DFT results

## Rb2AuBr in Fm-3m, same cell size and shape as Cs2AuBr
r²SCAN results
remark: without LO-TO splitting
ω_max(Γ): 61 cm-1

## W3Mo3SnGe in R3
mBEEF results
remark: doubtful: it includes the strain energy of another functional's geometry
ΔE_f: 0.1 eV/atom

## Al4NAs3 in Amm2, +1% equibiaxial strain in (001)
r²SCAN results
ΔE vs. the undeformed cell: 1.394 meV per atom
half-trace of the in-plane stress tensor (compression negative): 1.164 GPa

## In2Al2As3Sb in Cm
AM05 results
remark: doubtful: it includes the strain energy of another functional's geometry
ΔE_f: -0.2 eV/atom

## Sc2TiN2 in R-3m
PBEsol results
D(E) averaged from about 0.2 eV below to about 0.2 eV above E_F: 0.410 states/eV per atom
polycrystalline shear modulus in the Voigt-Reuss-Hill approximation: 48.09 GPa
E_Hill: 129.6 GPa
C11: 329.2 GPa
C12: 76.14 GPa
C13: 49.69 GPa

## BaMg2As2 in I4/mmm
r²SCAN results
ΔE_f: -1.1 eV/atom

## Ba2CuZnAl2 in P-6m2
PBEsol results
atomic volume: 28 Å^3/atom

## Mg3Zr2Ru in P4/mmm
PBEsol results
D(E) averaged from about 0.2 eV below to about 0.2 eV above E_F: 0.934 states/eV per atom
polarization-averaged intraband plasma energy: 4.071 eV
basal-plane Drude plasma energy ħω_p: 4.701 eV
intraband plasma frequency ω_p (E ∥ c): 2.350 eV
(ρλ)_avg over directions: 11.91 10⁻¹⁶ Ω m²
ρλ perpendicular to the c-axis: 9.010 10⁻¹⁶ Ω m²

## L12 TiPd3 in Pm-3m, +2% biaxial strain in the (001) plane, other dimensions held
rVV10 results
calculated bandgap energy: 0.0 eV

## CrCo2In in I4/mmm
HSE06 results
calculated bandgap energy: 0.0 eV

## In2SnTe in I-42d
PET-OMAD-S (machine-learned potential) results
remark: without LO-TO splitting
ω_max(Γ): 190 cm-1

## chalcopyrite ZnGeP2 in I-42d, -0.5% biaxial strain in the (001) plane
AM05 results
calculated minimum direct band gap: 1.409 eV
observed: unstrained ZnGeP2 (I-42d): smallest direct gap = 2.39 eV (300 K, reflectance spectra)

## Cs3AsS3 in R3m
r²SCAN+D4 results
static k value: 8

## MgCdHgTe3 in Cm
r²SCAN results
lowest optical phonon frequency at Γ (imaginary shown as negative): 27.13 cm-1
orientation-averaged phonon thermal conductivity at room temperature: 1.559 W m⁻¹ K⁻¹
direction-averaged lattice contribution to the thermal conductivity at room temperature with every element isotopically pure: 1.569 W m⁻¹ K⁻¹

## TlAlNP in Pmc21
r²SCAN results
lowest optical phonon frequency at Γ (imaginary shown as negative): 49.24 cm-1

## SrRhO3 in Imma
PET-OMat-S (machine-learned potential) results
lowest optical phonon frequency at Γ (imaginary shown as negative): 84.89 cm-1